First-principles data

Cs4CmO4 (space group C2/m) / r²SCAN+rVV10 / minimum Cm–O interatomic distance: 2.10 Å / NN Cs–O separation: 2.73 Å
LaTaCo (space group P4/nmm) / r2SCAN / density of states at the Fermi level with spin-orbit coupling: 0.81 per eV per atom / spin-orbit-corrected cohesive energy E_coh: 5.37 eV per atom
filled skutterudite ThFe4P12 / r2SCAN / electron DOS effective mass: 3.9 m_0 / conduction band effective density of states Nc at room temperature: 2e+20 per cm³ / energy separation to the next conduction band: 0.00 eV / hole effective mass: 0.33 m_0 / hole DOS mass mdh: 0.32 m_0 / 300 K effective density of valence-band states NV: 4.4e+18 per cm³
Ra2AlCmO5 (space group P21/m) / r2SCAN / formation energy relative to the convex hull: 0.0 meV atom⁻¹ / E_coh: 5.87 eV per atom / volumetric mass density: 8.56 g cm⁻³ / total moment μ_tot: 0.00 μB per formula unit / E_form (SOC): -3.145 eV per atom